First-principles data

According to HSE06 on r2SCAN geometries, an O atom (bonded to 1 In and 2 Ga; 3.09 Å from the defect) at interstitial H (charge +1; as a hydroxyl; nearest metals In at 2.6 Å, Zn at 2.7 Å, Zn at 2.7 Å, Zn at 2.7 Å and Ga at 3.3 Å) in a-InGaZnO4 (low density, 5.24 g/cc) (remark: such values missed their lab check; a learned potential made the glass) has a ¹⁷O NMR quadrupolar coupling parameter C_Q of 5.65 MHz.

At the DFT (r2SCAN) level, an O atom (bonded to 4 Zn at 1.98 to 2.14 Å) in amorphous indium-zinc oxide (1:3 In:Zn) (quenched structure 1, no defects) (remark: such values missed their lab check; a learned potential made the glass) shows a ¹⁷O NMR quadrupolar coupling parameter C_Q of -1.83 MHz and an electric field gradient asymmetry parameter of 0.67.

According to HSE06 on r2SCAN geometries, an O atom (bonded to 1 In and 2 Ga at 1.84 to 2.16 Å) in amorphous In-Ga-Zn oxide (In:Ga:Zn = 2:3:1) (defect-free, quenched sample 1) (remark: such values missed their lab check; a learned potential made the glass) has a ¹⁷O NMR quadrupolar coupling parameter C_Q of 5.00 MHz.

According to DFT (r2SCAN), an O atom (bonded to 1 In, 1 Ga and 1 Zn at 1.81 to 2.25 Å) in amorphous In-Ga-Zn-O (In:Ga:Zn = 1:2:1) (quenched structure 3, no defects) (remark: such values missed their lab check; a learned potential made the glass; the sign means little, as η is near 1) has a ¹⁷O NMR quadrupolar coupling parameter C_Q of 4.22 MHz and an electric field gradient asymmetry parameter of 0.99.

According to DFT (r2SCAN), an O atom (bonded to 3 Ga; 3.05 Å from the defect) (the higher in coupling of 2 such) at an O vacancy holding one H (charge +1; as H on metal; the missing O was bonded to 2 Ga and 2 Zn; nearest metals Ga at 1.9 Å, Zn at 2.0 Å, Zn at 2.3 Å, Ga at 2.4 Å and Ga at 3.2 Å) in amorphous gallium-zinc oxide (5:1 Ga:Zn) (remark: such values missed their lab check; a learned potential made the glass) has a ¹⁷O NMR quadrupolar coupling parameter C_Q of 5.84 MHz and an electric field gradient asymmetry parameter of 0.36.

At the DFT (r2SCAN) level, an O atom (bonded to 1 Ga and 3 Zn; 2.81 Å from the defect) at an O vacancy holding one H (charge -1; as H on metal; the missing O was bonded to 4 Zn; nearest metals Zn at 1.1 Å, Zn at 1.6 Å, Zn at 2.2 Å, Zn at 3.2 Å and Zn at 3.3 Å) in amorphous In-Ga-Zn-O (In:Ga:Zn = 1:1:4) (remark: such values missed their lab check; a learned potential made the glass; metals trap two of the electrons, and in HSE06 such forms are almost never as stable as charge +1; includes a lasting rearrangement of the glass) shows a ¹⁷O NMR quadrupolar coupling parameter C_Q of -1.88 MHz and an electric field gradient asymmetry parameter of 0.79.

At the LAK on r2SCAN geometries level, an O atom (bonded to 1 In and 2 Zn; 1.58 Å from the defect) at interstitial H (charge +1; as a hydroxyl; nearest metals Zn at 2.4 Å, Zn at 2.6 Å, Zn at 2.6 Å, In at 2.7 Å and In at 2.8 Å) in amorphous indium-zinc oxide (1:2 In:Zn) (remark: such values missed their lab check; a learned potential made the glass) shows a ¹⁷O NMR quadrupolar coupling parameter C_Q of -3.79 MHz.

At the LAK on r2SCAN geometries level, an O atom (bonded to 3 Ga; 3.06 Å from the defect) at an O vacancy holding two H (charge +2; as one H on metal and a hydroxyl; the missing O was bonded to 3 Ga; nearest metals Ga at 1.6 Å, Ga at 2.0 Å, Ga at 2.3 Å, Zn at 3.1 Å and Ga at 3.2 Å) in amorphous gallium-zinc oxide (2:1 Ga:Zn) (remark: such values missed their lab check; a learned potential made the glass) shows a ¹⁷O NMR quadrupolar coupling parameter C_Q of 6.21 MHz.

At the HSE06 on r2SCAN geometries level, an O atom (bonded to 2 In and 1 Ga; 2.82 Å from the defect) at an O vacancy holding one H (charge +1; as H on metal; the missing O was bonded to 3 In; nearest metals In at 1.9 Å, In at 2.2 Å, In at 2.8 Å, In at 3.3 Å and In at 3.6 Å) in amorphous In-Ga-Zn-O (In:Ga:Zn = 10:1:1) (remark: such values missed their lab check; a learned potential made the glass) shows a ¹⁷O NMR quadrupolar coupling parameter C_Q of 5.34 MHz.

At the LAK on r2SCAN geometries level, an O atom (bonded to 1 In, 1 Ga and 2 Zn; 3.07 Å from the defect) at an O vacancy (charge 0; the missing O was bonded to 1 In and 2 Ga; nearest metals Ga at 1.5 Å, Ga at 1.6 Å, In at 2.3 Å, Zn at 3.1 Å and Ga at 3.4 Å) in amorphous In-Ga-Zn-O (In:Ga:Zn = 1:1:2) (remark: such values missed their lab check; a learned potential made the glass) shows a ¹⁷O NMR quadrupolar coupling parameter C_Q of -1.91 MHz.

According to HSE06 on r2SCAN geometries, an O atom (bonded to 2 In, 1 Ga and 1 Zn; 3.61 Å from the defect) at an O vacancy (charge +2; the missing O was bonded to 1 In, 1 Ga and 2 Zn; nearest metals Zn at 2.3 Å, Zn at 2.3 Å, Ga at 2.9 Å, Ga at 3.2 Å and In at 3.7 Å) in amorphous In-Ga-Zn-O (In:Ga:Zn = 4:2:3) (remark: such values missed their lab check; a learned potential made the glass; includes a lasting rearrangement of the glass) has a ¹⁷O NMR quadrupolar coupling parameter C_Q of 3.19 MHz.

At the r2SCAN with semicore states level, an O atom (bonded to 2 Ga and 1 Zn at 1.83 to 2.06 Å) in amorphous In-Ga-Zn oxide (In:Ga:Zn = 1:3:2) (defect-free, quenched sample 4) (remark: such values missed their lab check; a learned potential made the glass) shows a ¹⁷O NMR quadrupolar coupling parameter C_Q of 5.37 MHz.